Calculated properties

* Ga₅InP₅Sb [P3m1, no. 156], -1.2% (0001) biaxial strain: r²SCAN+SOC computed band gap 0.00 eV
* TiWSi₃C₅ [P3m1, no. 156], [112̄0] axis strained by -2.4%, remaining dimensions unchanged: HSE06 hybrid DFT computed band gap 0.00 eV